First-principles data

With PBE, we obtain for orthorhombic Mg2CdPb in Pmm2 ((100) in-plane biaxial strain of -3%) (remark: doubtful) a ΔE vs. the undeformed cell of 6.206 meV per atom.

With GFN1-xTB (tight binding), we obtain for trigonal In2Ga5AlN8 in P3m1 ((0001) in-plane biaxial strain of -1.6%) a ΔE vs. the undeformed cell of 4.190 meV per atom and an avg. in-plane stress (+ = tension) of -3.104 GPa.

Calculations on LuGa3O6 in Cm (+1.2% biaxial strain in the (010) plane) with PBE yield a ΔE vs. the undeformed cell of 2.708 meV per atom and an avg. in-plane stress (+ = tension) of 3.225 GPa.

Calculations on hexagonal MoCo9 in P-6m2 ((0001) in-plane biaxial strain of +0.8%) with SevenNet-0 (machine-learned potential) yield a ΔE vs. the undeformed cell of 1.989 meV per atom and an avg. in-plane stress (+ = tension) of 3.449 GPa.

Calculations on rhombohedral BaNiSe2 in R-3m ((0001)-plane biaxial strain: +2%, cell clamped out of plane) with SevenNet-l3i5 (machine-learned potential) yield a ΔE vs. the undeformed cell of 8.231 meV per atom and an avg. in-plane stress (+ = tension) of 2.556 GPa.

Calculations on trigonal TiNb2Mo3N6 in P3m1 (applied [11-20]–[1-100] shear of +6.75%) with PET-OMat-S (machine-learned potential) yield a ΔE vs. the undeformed cell of 22.08 meV per atom and a shear stress component of 10.23 GPa.

Calculations on rhombohedral TiV2RuO6 in R3 ((0001) in-plane biaxial strain of -0.5%) with MACE-MPA-0 (machine-learned potential) yield a ΔE vs. the undeformed cell of 0.392 meV per atom and an avg. in-plane stress (+ = tension) of -1.180 GPa.

With LDA, we obtain for InTe in P63/mmc (+0.8% uniaxial strain along [11-20]) a ΔE vs. the undeformed cell of 0.333 meV per atom and a tension-positive uniaxial stress of 0.392 GPa.

With PBE, we obtain for tetragonal Si5C4Ge in I-4 ((001) in-plane biaxial strain of -1%) a ΔE vs. the undeformed cell of 2.569 meV per atom and an avg. in-plane stress (+ = tension) of -3.423 GPa.

With MACE-MPA-0 (machine-learned potential), we obtain for trigonal magnesium tin nitride in P3m1 ((11-20) in-plane biaxial strain of +0.8%) a ΔE vs. the undeformed cell of 1.112 meV per atom and an avg. in-plane stress (+ = tension) of 1.537 GPa.

With PET-OMAD-S+D3(BJ) (machine-learned potential), we obtain for orthorhombic MgSnO2 in Imma (-3.6% [010] uniaxial strain) a ΔE vs. the undeformed cell of 13.13 meV per atom and a tension-positive uniaxial stress of -7.418 GPa.

Calculations on rhombohedral Co3Sn2S2 in R-3m ((11-20) in-plane biaxial strain of -1%) with PET-OMat-S (machine-learned potential) yield a ΔE vs. the undeformed cell of 1.964 meV per atom and an avg. in-plane stress (+ = tension) of -2.016 GPa.

With SevenNet-0 (machine-learned potential), we obtain for α-gallium mononitride ((0001)-plane biaxial strain: +3.6%, cell clamped out of plane) a ΔE vs. the undeformed cell of 39.04 meV per atom and an avg. in-plane stress (+ = tension) of 13.65 GPa.

Calculations on monoclinic Ge13Si3 in Cm (-1.5% [010] uniaxial strain) with PET-OMAD-S (machine-learned potential) yield a ΔE vs. the undeformed cell of 1.792 meV per atom and a tension-positive uniaxial stress of -1.716 GPa.

With PBE, we obtain for tetragonal OsAl2 in I4/mmm ((001) in-plane biaxial strain of +0.8%) a ΔE vs. the undeformed cell of 2.045 meV per atom and an avg. in-plane stress (+ = tension) of 2.906 GPa.

With LDA, we obtain for cubic ZnCd3O4 in P-43m ((111) in-plane biaxial strain of +1%) a ΔE vs. the undeformed cell of 1.372 meV per atom and an avg. in-plane stress (+ = tension) of 1.516 GPa.

Calculations on CsCl-type ScRu ((001) in-plane biaxial strain of -1.5%) with CHGNet 0.3.0 (machine-learned potential) yield a ΔE vs. the undeformed cell of 2.841 meV per atom and an avg. in-plane stress (+ = tension) of -1.939 GPa.

Calculations on orthorhombic ZrTiNbN3 in Imm2 ((001)-plane biaxial strain: +1.6%, cell clamped out of plane) with MACE-MPA-0 (machine-learned potential) yield a ΔE vs. the undeformed cell of 9.893 meV per atom and an avg. in-plane stress (+ = tension) of 8.674 GPa.

With PET-MAD-S 1.6 (machine-learned potential), we obtain for cubic hafnium(IV) silicate in F-43m ((001) in-plane biaxial strain of -1.5%) a ΔE vs. the undeformed cell of 2.178 meV per atom and an avg. in-plane stress (+ = tension) of -1.023 GPa.

Calculations on Co2ZrSi2 in I4/mmm (+2.25% shear strain between [100] and [001]) with PET-OMAD-S (machine-learned potential) yield a ΔE vs. the undeformed cell of 2.381 meV per atom and a shear stress component of 2.559 GPa.

With PBEsol, we obtain for hexagonal HfSn2 in P6_222 ((0001)-plane biaxial strain: +2.4%, cell clamped out of plane) (remark: doubtful) a ΔE vs. the undeformed cell of 18.21 meV per atom.

Calculations on InGa2AlO6 in Cm (+0.5% biaxial strain in the (100) plane) with PBE yield a ΔE vs. the undeformed cell of 0.352 meV per atom and an avg. in-plane stress (+ = tension) of 1.184 GPa.

Calculations on monoclinic MgZn2O3 in Cm (under uniaxial strain of +2% in the [010] direction, other dimensions fixed) with rigid-ion Morse (force field) yield a ΔE vs. the undeformed cell of 2.804 meV per atom and a tension-positive uniaxial stress of 3.784 GPa.

With PBE, we obtain for orthorhombic HfZr3O8 in Amm2 ((001)-plane biaxial strain: -3%, cell clamped out of plane) a ΔE vs. the undeformed cell of 39.97 meV per atom and an avg. in-plane stress (+ = tension) of -19.48 GPa.